- NiPtAuZn [P4/mmm], in the ferromagnetic phase: AM05 density of electronic states g(E) within roughly 0.4 eV on either side of the Fermi level 0.958 states/eV per atom, spin polarization near E_F -15.59 %, max. atomic spin moment m_s 0.223 μB
- MgIr2O6 [Cmmm]: DFT (LDA) (remark: doubtful: it includes the strain energy of another functional's geometry) energy per atom referenced to the P42/mnm atomic arrangement 29.72 meV per atom
- In3GaAl2PN5 [Cm]: DFT (LDA) density of electronic states g(E) within roughly 0.4 eV on either side of the Fermi level 0.060 states/eV per atom
- C2H8MgN2O4Te2 [P2_1/c], P = 8 GPa: r2SCAN+rVV10 lattice parameter a 7.308 Å, unit-cell edge length b 9.386 Å, lattice parameter c 5.964 Å, ρ_calc 3.353 g cm⁻³, nearest-neighbor distance averaged over all atoms 1.179 Å
- chalcopyrite MgSnSb2: ωB97X theoretical energy gap 4.73 eV
- Ba2LuInAu2Te6 [C2/m]: DFT (PBEsol) (remark: without LO-TO splitting) highest optical phonon frequency at Γ 156 cm^-1
- BaSrScHfO6 [F-43m]: hybrid DFT (HSE06) (remark: without LO-TO splitting) highest optical phonon frequency at Γ 787 cm^-1
- LiZn2GaO4 [I-42m]: OFR2 theoretical energy gap 1.81 eV
- FeAuSb4 [P2/m], ε_biax = +3% in the (001) plane: SCAN density of electronic states g(E) within roughly 0.2 eV on either side of the Fermi level 0.547 states/eV per atom
- Cd2HgZnS4 [P1]: WC V/N 23.2 Å^3/atom
- Mg3La3IrPd2 [P-62m]: DFT (PBEsol) ΔH_f -0.58 eV per atom
- HfNb2Cu [P4/mmm]: MS-PBEl ΔH_f 0.10 eV per atom
- BaSrAg2Sb2 [P-3m1]: TASK m_e* 0.30 m_e
- Mn7Co [R-3m]: MEAM (force field) B_0 146 GPa
- VNbO4 [P-4m2]: DFT (PBEsol) ΔH_f -2.44 eV per atom
- PdPt3Ge8 [Pm-3m]: TM (remark: doubtful) R at 589 nm 60.50 %, refractive index at a wavelength of 589 nm 2.700, k at 589 nm 3.695
- BaAu2VSe4 [I222], spins antiparallel between neighbouring (001) planes: DFT (r2SCAN) density of electronic states g(E) within roughly 0.4 eV on either side of the Fermi level 0.255 states/eV per atom, max. atomic spin moment m_s 1.173 μB
- Tl3AsS3 [R3m]: DFT (PBEsol) (remark: doubtful) mean electronic dielectric constant ε_∞ 11.38, directionally averaged long-wavelength refractive index 3.373
- Bi4Se7S [Cm]: r2SCAN+D3(BJ) (remark: doubtful) m_e* 0.24 m_e
- PtSe [R-3m]: optPBE-vdW theoretical energy gap 0.00 eV
- monoclinic silver(I) carbonate, -1% [001] uniaxial strain: evGW@r2SCAN theoretical energy gap 2.81 eV [experimental value: unstrained Ag2CO3 (monoclinic, P21/m): band gap = 2.5 eV]
- MgAt2 [P-3m1]: HSE06+D3 V/N 38.1 Å^3/atom
- RbPdF6 [R-3m]: PBEsol+DMFT theoretical energy gap 0.00 eV
- Pb3ZnS4 [Pmn2_1]: DFT (PBEsol) V/N 24.3 Å^3/atom
- C26H12Se8 [P-1]: HSE06+D3(BJ) theoretical energy gap 2.31 eV
- CoPtAs [P4/nmm]: DFT (PBEsol) (remark: doubtful: the cell is unstable against strain in DFT) elastic constant C11 270.7 GPa, elastic constant C12 161.6 GPa, elastic constant C13 175.9 GPa, elastic constant C33 363.1 GPa, elastic constant C44 -55.58 GPa
- Mg3VIr4 [R-3m]: vdW-DF3-opt1 density of electronic states g(E) within roughly 0.2 eV on either side of the Fermi level 0.407 states/eV per atom
- Ni2AgCu5 [C2/m], +2% biaxial strain in the (010) plane: DFT (r2SCAN) (remark: doubtful) V/N 12.2 Å^3/atom
- Ti2Pd2GaSb [Ama2]: DFT (PBEsol) (remark: doubtful: it relaxed to a cell whose proportions differ from the given one's by over 8%) ΔH_f -0.62 eV per atom
- CsCl3 [R-3m]: DFT (PBEsol) m_e* 1.80 m_e
- beta-Zn2V2O7 [C2/m], -4.5% biaxial strain in the (001) plane: hybrid DFT (HSE06) lattice parameter a 6.618 Å, unit-cell edge length b 8.032 Å, lattice parameter c 5.098 Å, ρ_calc 4.363 g cm⁻³, nearest-neighbor distance averaged over all atoms 1.748 Å, smallest first-neighbour distance of zinc 1.987 Å
- FeHgO [C2/m], spin polarization neglected: DFT (PBEsol) (remark: doubtful) energy difference E − E(FM start) 268.0 meV per Fe atom